Q: What does harmonic transition-state theory on RPBE//rev-vdW-DF2 give for the reaction AlH3(N(CH3)3)* → AlH3* + N(CH3)3* on Al-terminated RuAl(100) precovered with 3.1 (Cp) per nm² (1.61 nm² cell) (remark: no saddle, and the path may rise further; may be too fast, as any rise to the separated fragments isn't counted; the reactant is unbound in this method, so this means little)?
A: The 200 °C forward rate constant, log10(k/s⁻¹) is 12.1, the 300 °C forward rate constant, log10(k/s⁻¹) is 12.5 and the 400 °C forward rate constant, log10(k/s⁻¹) is 12.8.

Q: What does B3LYP-D4/C-PCM with no outer waters give for [Ru(C2H8N2)2(H2O)2]²⁺ in aqueous solution (octahedral, singlet, ligand bound by 4 amine N; ligand, in any protonation state: ethylenediamine)?
A: The maximum harmonic frequency ω_max is 3822 cm^-1.

Q: What does DFT (r2SCAN) give for polar orthorhombic (Pca21) Hf0.5Zr0.5O2 with Y on 6.25% of the cation sites and Ta on 6.25% of the cation sites ((001) film at -2% biaxial strain, one quasi-random Hf14Zr14Y2Ta2O64 cell, lowest unconstrained path found for polarization reversal in 32 formula units) (remark: not checked against measurements; the path passes a structure below both polar states)?
A: The polarisation switching barrier is 32.8 meV per formula unit.

Q: What does LAK on r2SCAN geometries give for Ge-doped BAs (F-43m, 5.7×10²⁰ cm⁻³, 1.56% of As sites substituted) (periodic array of neutral dopants, at the undoped r2SCAN lattice, no spin-orbit coupling) (remark: the same calculation in HSE06 missed its lab check)?
A: The calculated band gap change of the undoped host at the same hole concentration in a jellium background is 0.009 eV, the optical effective mass for the same hole doping modelled by a uniform neutralising background instead of dopants is 0.338 m0 and the bare plasma energy of the undoped host with the same number of holes in jellium is 1.53 eV.

Q: What does LC-ωPBE-D3(BJ)/SMD//B3LYP-D4 give for the oxidative attack of ClO⁻ on the Si–Si bond of the SiF3–SiH3 cluster model of Si in water (3 further explicit waters, etchant at 1 mol/L, a second alternative to the lowest path found, multistep oxidation) (remark: this method missed its lab check; rough, as a constrained structure stands in for a saddle; only the oxidant's O transfer was searched, and its Cl transfer may be much faster)?
A: The ΔG‡(25 °C, largest rise from reactants or any earlier minimum) is 83.2 kJ/mol.

Task: estimate the DFT (r2SCAN) result for an O atom (bonded to 2 Ga and 1 Zn; 2.99 Å from the defect) at an O vacancy holding one H (charge +1; as H on metal; the missing O was bonded to 1 Ga and 3 Zn; nearest metals Ga at 1.8 Å, Zn at 2.3 Å, Zn at 2.4 Å, Zn at 2.5 Å and Zn at 3.6 Å) in amorphous GaZnO_x (Ga/Zn = 1/2) (remark: not checked against measurements; a learned potential made the glass; without the cell's charged background, about 0.2 eV higher per unit of positive charge; with the core hole its sign may differ).
Answer: initial-state O 1s binding energy relative to the average for oxygen in the defect-free film 0.42 eV and initial-state ΔBE(O 1s) vs. the same atom without the defect -0.10 eV

Q: What does hybrid DFT (HSE06) give for H_Se in Ge4Se3S (space group P-1, #2) (an ordered alloy, on the 2i site with 3 Ge neighbours at a mean 2.57 Å)?
A: The closest hydrogen–germanium distance, charge state +1 is 1.80 Å, the Δr(H) from the lattice site, q = +1 is 0.95 Å, the closest hydrogen–germanium distance, charge state -1 is 1.59 Å and the Δr(H) from the lattice site, q = -1 is 1.36 Å.

Q: What does r2SCAN with semicore states give for a Zn atom (bonded to 4 O at 1.97 to 2.11 Å) in amorphous In-Ga-Zn oxide (In:Ga:Zn = 2:1:3) (defect-free, quenched sample 3) (remark: such values missed their lab check; a learned potential made the glass)?
A: The ⁶⁷Zn NQCC (C_Q) is 23.7 MHz.

Q: What does r2SCAN ΔSCF on r2SCAN+rVV10 geometries give for an O atom (bonded to C, and to Cu of the surface; accepting an H bond from O) of intact adsorbed hexafluoroacetylacetone (enol) on pristine Cu(100) (coverage 0.99 per nm²) (remark: not checked against measurements)?
A: The core-level O 1s binding-energy shift (relative to O bonded to C in gaseous Hhfac, after adding the adsorbate-free surface's work function) is -3.60 eV, the initial-state part of the O 1s shift (relative to O bonded to C in gaseous Hhfac, after adding the adsorbate-free surface's work function) is -0.85 eV and the final-state (screening) part of the O 1s shift (relative to O bonded to C in gaseous Hhfac, after adding the adsorbate-free surface's work function) is -2.75 eV.

Task: estimate the PBEsol ΔSCF on r2SCAN+rVV10 geometries result for a C atom (in C2H5Zn; bonded to 3 H and C) of the adsorbed product of the step O-H* + ZnEt2 → O-ZnEt* + C2H6 on (111) surface of TiN with a full oxygen overlayer where the next nitrogen layer would lie and hydrogen on every third oxygen atom (coverage 1.08 per nm²) (remark: its lab check passed, but had no case like this; an idealized termination; the product may have lower forms; the hole is probably overscreened in this small cell).
Answer: C 1s BE (vs. E_F, one-point calibration to experiment) 285.61 eV

Q: What does harmonic transition-state theory on RPBE//rev-vdW-DF2 give for the reaction AlCl3* → AlCl2* + Cl* on Al-terminated Al3Ti(110) precovered with 15.0 F per nm² (1.4 nm² cell) (remark: the surface itself rearranges; the layer rearranges into a lower form than its reference; an adsorbed state may be short-lived; the saddle has no imaginary mode on a rigid slab; counts from the reactant's rearranged layer; may include a further rebuilding of the surface; may be too fast, as any rise to the separated fragments isn't counted)?
A: The 200 °C forward rate constant, log10(k/s⁻¹) is 6.7, the 300 °C forward rate constant, log10(k/s⁻¹) is 7.6 and the 400 °C forward rate constant, log10(k/s⁻¹) is 8.3.

Task: estimate the r2SCAN+rVV10 result for the band of the antisymmetric C-H stretch of CH3 bonded to N (the higher in wavenumber of 2 such; 9 modes per cell) at the reacting site after the step HfCp(NMe2)3 → Hf(C5H5)(NMe2)2* + NMe2* on unpassivated Si(100) reconstructed into asymmetric dimers with p(2×2) periodicity (1.2 nm² cell) (remark: not checked against measurements; the product may have lower forms).
Answer: infrared band strength per cell for out-of-plane polarisation 30 km/mol